Computed values

## amorphous SiO2 with 4.1 OH per nm², reaction O-H* + HfCp(NMe2)3 → O-Hf(C5H5)(NMe2)2* + HNMe2 (HfCp(NMe2)3 = (cyclopentadienyl)tris(dimethylamido)hafnium) at a full inhibitor layer of trimethoxy(phenyl)silane (bound by SiPh(OMe)3 + H* → SiC8H11O2* + CH4O; 2.1 per nm²), less one molecule per cell,, 1.45 nm² cell
optB88-vdW//r²SCAN+rVV10 results
remark: not checked against measurements; one patch of a glass that a learned potential made; the reference layer relaxed to a lower form; the slab has a lower form
apparent activation energy relative to the separated reactants: -1.15 eV
activation energy from the adsorbed state: 0.31 eV
E_TS(inhibited) − E_TS(uninhibited), each at its best site: 0.75 eV
energy change of reaction from isolated reactants to adsorbed products: -1.93 eV
energy of the separated products relative to the separated reactants: -1.66 eV